Computed values

SrCuGe (112̄0) (space group P6̄m2) (8.3 Å thin film) was studied in PET-MAD-S 1.6 (machine-learned potential), where its surface energy equals 0.98 J/m2. Zr₅RuFe₄ (110) (space group P4/mmm) (4.5 Å thin film) was studied in r2SCAN, where its surface energy equals 1.75 J/m2.